Computed values

At the DD-RSH-CAM level, vanadium (V, which isn't a vacancy) on Sr's site in cubic SrTiO3 [Pm-3m] (remark: less sure for a partly filled d or f shell; this method missed its lab check) shows a (0/-1) charge transition level above the VBM of 3.80 eV and a (0/-1) charge transition level below the CBM of 0.46 eV.
According to RPBE//rev-vdW-DF2, the H-transfer step from adsorbed CH$_2$OH to the Ir(100) surface, CH$_2$OH* → CHOH* + H* (remark: not checked against measurements) has a reaction energy for separately adsorbed reactants and products of -0.55 eV.